First-principles data

* the gas-phase dissociative electron attachment e⁻ + Ni(NMe2) → Ni + NMe2⁻: r²SCAN-D4//ωB97X-D3(BJ) (remark: not checked against measurements; the double hybrid and the other functionals disagree; an electronic state is unsure) thermochemical threshold energy at 0 K 1.95 eV
* gas-phase dissociative electron attachment e⁻ + SnMe3(NHMe) → SnMe2(NHMe) + CH3⁻: PBE0-D3(BJ)//ωB97X-D3(BJ) (remark: not checked against measurements) thermochemical threshold energy at 0 K 2.80 eV
* the gas-phase dissociative ionization e⁻ + Ti(NMe2)(OH)2 → Ti(NMe2)(OH) + OH⁺ + 2 e⁻: B2GP-PLYP-D3(BJ)//ωB97X-D3(BJ) (remark: not checked against measurements) thermochemical threshold energy at 0 K 18.24 eV
* dissociative electron attachment to gas-phase WClBr3 yielding Cl⁻ and WBr3: B2GP-PLYP-D3(BJ)//ωB97X-D3(BJ) (remark: not checked against measurements) thermochemical threshold energy at 0 K 0.50 eV
* gas-phase dissociative ionization e⁻ + APTES → CH3CH2OSi(O)(OCH2CH3)CH2CH2CH2NH2 + C2H5⁺ + 2 e⁻, parent molecule: (3-aminopropyl)triethoxysilane: r²SCAN-D4//ωB97X-D3(BJ) (remark: not checked against measurements) thermochemical threshold energy at 0 K 11.68 eV
* gas-phase EI fragmentation CFCl$_{2}$Br + e⁻ → [CCl$_{2}$Br]⁺ + F + 2e⁻: PBE0-D3(BJ)//ωB97X-D3(BJ) thermochemical threshold energy at 0 K 12.29 eV
* gas-phase dissociative ionization e⁻ + WCp(CO)2(NO) → WCp(CO)2 + NO⁺ + 2 e⁻: B2GP-PLYP-D3(BJ)//ωB97X-D3(BJ) (remark: not checked against measurements; a ground state's spin is unsure) thermochemical threshold energy at 0 K 14.07 eV
* F⁻ production by DEA to gas-phase COF$_{2}$ with FCO as the neutral fragment: ωB97M-V//ωB97X-D3(BJ) (remark: not checked against measurements) thermochemical threshold energy at 0 K 1.92 eV
* the gas-phase ion-pair formation e⁻ + GeCl3(OMe) → GeCl2(OMe)⁺ + Cl⁻ + e⁻: PBE0-D3(BJ)//ωB97X-D3(BJ) (remark: not checked against measurements) thermochemical threshold energy at 0 K 8.35 eV
* polar dissociation of an isolated YCl$_{3}$(NH$_{3}$) molecule to YCl$_{2}$(NH$_{3}$)⁺ and Cl⁻ by electron impact: PBE0-D3(BJ)//ωB97X-D3(BJ) (remark: not checked against measurements) thermochemical threshold energy at 0 K 7.67 eV
* gas-phase dissociative ionization e⁻ + InMe2(OtBu) → InMe(OtBu)⁺ + CH3 + 2 e⁻: r²SCAN-D4//ωB97X-D3(BJ) (remark: not checked against measurements) thermochemical threshold energy at 0 K 8.67 eV
* AsO⁻ formation by electron attachment to gas-phase AsOCl with loss of a neutral chlorine atom: CCSD(T)//ωB97X-D3(BJ) (remark: not checked against measurements) thermochemical threshold energy at 0 K 2.13 eV
* Cl⁻ production by DEA to gas-phase PCl$_{3}$ with PCl$_{2}$ as the neutral fragment: r²SCAN-D4//ωB97X-D3(BJ) (remark: not checked against measurements) thermochemical threshold energy at 0 K -0.34 eV
* O⁻ production by DEA to gas-phase H$_{2}$NO with NH$_{2}$ as the neutral fragment: ωB97M-V//ωB97X-D3(BJ) (remark: not checked against measurements) thermochemical threshold energy at 0 K 2.45 eV
* gas-phase dissociative electron attachment e⁻ + SiH2(OEt)2 → SiH2(OEt) + OEt⁻: r²SCAN-D4//ωB97X-D3(BJ) (remark: not checked against measurements) thermochemical threshold energy at 0 K 3.16 eV
* dissociative attachment (e + Be(OH) → OH⁻ + Be, gas phase): B2GP-PLYP-D3(BJ)//ωB97X-D3(BJ) (remark: not checked against measurements) thermochemical threshold energy at 0 K 2.92 eV
* gas-phase dissociative ionization e⁻ + Ir(OMe)3 → Ir(OMe)2 + OCH3⁺ (rearranged) + 2 e⁻: PBE0-D3(BJ)//ωB97X-D3(BJ) (remark: not checked against measurements; a ground state's spin is unsure) thermochemical threshold energy at 0 K 10.06 eV
* the gas-phase dissociative ionization e⁻ + CoI(CO)3 → CoI(CO)2⁺ + CO + 2 e⁻: B2GP-PLYP-D3(BJ)//ωB97X-D3(BJ) (remark: not checked against measurements; a ground state's spin is unsure; an electronic state is unsure) thermochemical threshold energy at 0 K 10.17 eV
* the gas-phase dissociative electron attachment e⁻ + Ga(MeCp)Me → GaMe + MeCp⁻: PBE0-D3(BJ)//ωB97X-D3(BJ) (remark: not checked against measurements) thermochemical threshold energy at 0 K -0.32 eV
* gas-phase EI fragmentation RhFCl + e⁻ → [RhF]⁺ + Cl + 2e⁻: r²SCAN-D4//ωB97X-D3(BJ) (remark: not checked against measurements) thermochemical threshold energy at 0 K 12.77 eV
* gas-phase ion-pair formation e⁻ + Mn(MeCp)(CO) → Mn(CO)⁺ + MeCp⁻ + e⁻: B2GP-PLYP-D3(BJ)//ωB97X-D3(BJ) (remark: not checked against measurements; spin-contaminated) thermochemical threshold energy at 0 K 7.76 eV
* gas-phase dissociative ionization e⁻ + InMe(nBu) → In(nBu) + CH3⁺ + 2 e⁻: PBE0-D3(BJ)//ωB97X-D3(BJ) (remark: not checked against measurements) thermochemical threshold energy at 0 K 11.15 eV
* the gas-phase dissociative electron attachment e⁻ + Re(OH) → Re + OH⁻: ωB97M-V//ωB97X-D3(BJ) (remark: not checked against measurements; includes a large, rough spin-orbit shift) thermochemical threshold energy at 0 K 1.83 eV
* gas-phase dissociative electron attachment e⁻ + EtCOMe → CH3CHC(O)CH3⁻ + H, parent molecule: 2-butanone: PBE0-D3(BJ)//ωB97X-D3(BJ) (remark: not checked against measurements) thermochemical threshold energy at 0 K 2.27 eV
* gas-phase dissociative ionization e⁻ + Si(NMe2)2(NEtMe) → Si(NMe2)(NEtMe) + NMe2⁺ + 2 e⁻: r²SCAN-D4//ωB97X-D3(BJ) (remark: not checked against measurements; a ground state's spin is unsure; the ion is taken intact, though it has a lower isomer) thermochemical threshold energy at 0 K 10.62 eV
* the gas-phase dissociative electron attachment e⁻ + GeMe3(vinyl) → GeMe2(vinyl)⁻ + CH3: r²SCAN-D4//ωB97X-D3(BJ) (remark: not checked against measurements) thermochemical threshold energy at 0 K 1.81 eV
* the gas-phase dissociative ionization e⁻ + SnMeF → SnMe + F⁺ + 2 e⁻: r²SCAN-D4//ωB97X-D3(BJ) (remark: not checked against measurements) thermochemical threshold energy at 0 K 22.63 eV
* gas-phase dissociative electron attachment e⁻ + HfCpH → HfH + Cp⁻: r²SCAN-D4//ωB97X-D3(BJ) (remark: not checked against measurements; a ground state's spin is unsure; a structure keeps a stray imaginary mode) thermochemical threshold energy at 0 K 2.86 eV
* gas-phase ion-pair formation e⁻ + CF3CF=CHF → CF3CFCH⁺ (rearranged) + F⁻ + e⁻, parent molecule: (Z)-1,2,3,3,3-pentafluoropropene: PBE0-D3(BJ)//ωB97X-D3(BJ) (remark: not checked against measurements) thermochemical threshold energy at 0 K 9.63 eV
* gas-phase dissociative electron attachment e⁻ + GaMeEt → GaMe + C2H5⁻: r²SCAN-D4//ωB97X-D3(BJ) (remark: not checked against measurements) thermochemical threshold energy at 0 K 1.64 eV
* gas-phase ion-pair formation e⁻ + SnMe3(SiH3) → SnMe2(SiH3)⁺ + CH3⁻ + e⁻: CCSD(T)//ωB97X-D3(BJ) (remark: not checked against measurements) thermochemical threshold energy at 0 K 9.33 eV
* gas-phase dissociative ionization e⁻ + Mo(PhEt)(CO)2 → Mo(PhEt)(CO)⁺ + CO + 2 e⁻, PhEt: ethylbenzene: PBE0-D3(BJ)//ωB97X-D3(BJ) (remark: not checked against measurements) thermochemical threshold energy at 0 K 8.45 eV